DFT results

According to r2SCAN+rVV10, the reaction C5H15N2Si* → CH3* + C4H12N2Si* at a full inhibitor layer of tris(dimethylamino)(methyl)silane (bound by SiMe(NMe2)3 → SiC5H15N2* + C2H6N*; 1.3 per nm²) on Mo (110), bare (1.54 nm² cell) has a partial charge of the reacting Si atom at the transition state from Bader analysis of 1.50 e and a partial charge of the reacting C atom at the transition state from Bader analysis of -0.57 e.

At the r2SCAN+rVV10 level, the reaction MoF6 → MoF5(Cl)* + F* (in which the surface's Si-Cl bond parts, with what it took from the surface in brackets) on β-Si₃N₄(0001) terminated with 6.0 Cl/nm² and 6.0 NH/nm² (1.50 nm² cell) shows a partial charge of the reacting Si atom at the transition state from Bader analysis of 3.16 e, a partial charge of the reacting Cl atom at the transition state from Bader analysis of -0.55 e, a partial charge of the reacting Mo atom at the transition state from Bader analysis of 3.11 e and a partial charge of the reacting F atom at the transition state from Bader analysis of -0.77 e.

At the r2SCAN+rVV10 level, the reaction C4H12NSi* → CH3* + C3H9NSi* at a full inhibitor layer of bis(dimethylamino)dimethylsilane (bound by SiMe2(NMe2)2 → SiC4H12N* + C2H6N*; 1.3 per nm²) on W (110), bare (1.48 nm² cell) shows a partial charge of the reacting Si atom at the transition state from Bader analysis of 1.40 e, a partial charge of the reacting C atom at the transition state from Bader analysis of -0.46 e and a partial charge of the reacting N atom at the transition state from Bader analysis of -1.46 e.

According to r2SCAN+rVV10, the reaction Si-H* + Hf(MeCp)2Me(OMe) → Si-Me* + HfH(MeCp)2(OMe) (Hf(MeCp)2Me(OMe) = methoxo(methyl)bis(methylcyclopentadienyl)hafnium) on 4H-SiC(0001), with one H on each top Si atom (0.98 nm² cell) (remark: on the hexagonally stacked one of this polytype's two terraces) has a partial charge of the reacting Si atom at the transition state from Bader analysis of 2.78 e, a partial charge of the reacting H atom at the transition state from Bader analysis of -0.66 e, a partial charge of the reacting Hf atom at the transition state from Bader analysis of 2.28 e and a partial charge of the reacting C atom at the transition state from Bader analysis of -0.55 e.

At the r2SCAN+rVV10 level, the reaction [C6H5O]* + MoCl5 → Cl* + [C6H5O]MoCl4 at a full inhibitor layer of phenol (bound by phenol + OH* → C6H5O* + H2O; 4.1 per nm²) on amorphous SiO₂ film surface with an areal OH density of 4.1/nm² (1.45 nm² cell) (remark: one patch of a glass that a learned potential made; the slab has a lower form) shows a partial charge of the reacting Si atom at the transition state from Bader analysis of 3.27 e, a partial charge of the reacting O atom at the transition state from Bader analysis of -1.17 e, a partial charge of the reacting Mo atom at the transition state from Bader analysis of 2.11 e and a partial charge of the reacting Cl atom at the transition state from Bader analysis of -0.65 e.

According to r2SCAN+rVV10, the reaction MoO2Cl2 → MoOCl2* + O* on clean NiSi(010) (Pnma setting, b the shortest axis) (1.13 nm² cell) (remark: other bonds change too; the slab has a lower form) has a partial charge of the reacting Si atom at the transition state from Bader analysis of 1.14 e, a partial charge of the reacting Mo atom at the transition state from Bader analysis of 1.20 e and a partial charge of the reacting O atom at the transition state from Bader analysis of -1.39 e.

According to r2SCAN+rVV10, the reaction O-[C3H9Si]* + MoO2(acac)2 → O-MoO(acac)2(O[C3H9Si])* (MoO2(acac)2 = bis(acetylacetonato)dioxomolybdenum) at a full inhibitor layer of (dimethylamino)trimethylsilane (bound by SiMe3(NMe2) + H* → SiC3H9* + C2H7N; 2.7 per nm²) on amorphous Al2O3 with 7.2 OH per nm² (1.11 nm² cell) (remark: one patch of a glass that a learned potential made; the slab has a lower form) has a partial charge of the reacting Si atom at the transition state from Bader analysis of 3.04 e and a partial charge of the reacting Mo atom at the transition state from Bader analysis of 2.75 e.

At the r2SCAN+rVV10 level, the reaction C6H15Si* + H2O → C6H16OSi + H* at a full inhibitor layer of butyl(dimethylamino)dimethylsilane (bound by SiMe2(nBu)(NMe2) + H* → SiC6H15* + C2H7N; 2.5 per nm²) on amorphous HfO2 with 6.7 OH per nm² (1.19 nm² cell) (remark: one patch of a glass that a learned potential made; the saddle may be that of another motion) shows a partial charge of the reacting Si atom at the transition state from Bader analysis of 3.04 e and a partial charge of the reacting H atom at the transition state from Bader analysis of 0.59 e.

According to r2SCAN+rVV10, the reaction C3H9Si* + H2O → C3H10OSi + H* at a full inhibitor layer of (dimethylamino)trimethylsilane (bound by SiMe3(NMe2) + H* → SiC3H9* + C2H7N; 2.5 per nm²) on amorphous-like RuO₂ layer on Ru(0001) with 3.8 surface OH per nm² (modelling Ru's native oxide) (1.57 nm² cell) (remark: one patch of a glass that a learned potential made) has a partial charge of the reacting Si atom at the transition state from Bader analysis of 3.00 e and a partial charge of the reacting H atom at the transition state from Bader analysis of 0.63 e.

At the r2SCAN+rVV10 level, the reaction SiC5H14N* → SiC4H12N* + CH* + H* at a full inhibitor layer of (dimethylamino)trimethylsilane (bound by SiMe3(NMe2) → SiC5H14N* + ½ H2; 1.9 per nm²) on Ir (111), bare (1.59 nm² cell) shows a partial charge of the reacting Si atom at the transition state from Bader analysis of 2.87 e, a partial charge of the reacting C atom at the transition state from Bader analysis of -0.92 e and a partial charge of the reacting N atom at the transition state from Bader analysis of -1.33 e.

According to r2SCAN+rVV10, the reaction Si(NCO)4 → Si(NCO)3* + NCO* on Ru (0001), bare (1.01 nm² cell) has a partial charge of the reacting Si atom at the transition state from Bader analysis of 2.81 e and a partial charge of the reacting N atom at the transition state from Bader analysis of -1.20 e.